DFT results

r2SCAN+rVV10 predicts that a freestanding (110)-oriented Hf<sub>0.5</sub>Zr<sub>0.5</sub>O<sub>2</sub> thin film 8 cation layers thick, cut from the ferroelectric orthorhombic Pca2_1 phase (polar axis [001], Hf planes alternating with Zr planes, NH-for-O substitution at a coverage of 3 per 37 Å² on each surface) (remark: not checked against measurements) has a mean cation Bader charge in cation layer 1 (counted from the surface, mean of both faces) of 2.53 e, a mean cation Bader charge in cation layer 2 (counted from the surface, mean of both faces) of 2.58 e, a mean cation Bader charge in cation layer 3 (counted from the surface, mean of both faces) of 2.66 e and a mean cation Bader charge in cation layer 4 (counted from the surface, mean of both faces) of 2.67 e. r2SCAN+rVV10 predicts that an isolated slab with 10 metal-atom layers built from bulk P42/nmc ZrO<sub>2</sub> in the (100) orientation (3.6 x 3.6 x 5.2 Å reference cell for hkl, uncovered surfaces) (remark: not checked against measurements; it may have no barrier to the lower form; only metastable) has a mean cation Bader charge in cation layer 1 (counted from the surface, mean of both faces) of 2.62 e, a mean cation Bader charge in cation layer 2 (counted from the surface, mean of both faces) of 2.66 e, a mean cation Bader charge in cation layer 3 (counted from the surface, mean of both faces) of 2.69 e, a mean cation Bader charge in cation layer 4 (counted from the surface, mean of both faces) of 2.69 e and a mean cation Bader charge in cation layer 5 (counted from the surface, mean of both faces) of 2.69 e. r2SCAN+rVV10 predicts that an unsupported 8-cation-layer HfO<sub>2</sub> (110) slab cleaved from the monoclinic P21/c phase (under +1.5% biaxial strain, clean surfaces) (remark: not checked against measurements) has a mean cation Bader charge in cation layer 1 (counted from the surface, mean of both faces) of 2.58 e, a mean cation Bader charge in cation layer 2 (counted from the surface, mean of both faces) of 2.64 e, a mean cation Bader charge in cation layer 3 (counted from the surface, mean of both faces) of 2.65 e and a mean cation Bader charge in cation layer 4 (counted from the surface, mean of both faces) of 2.65 e.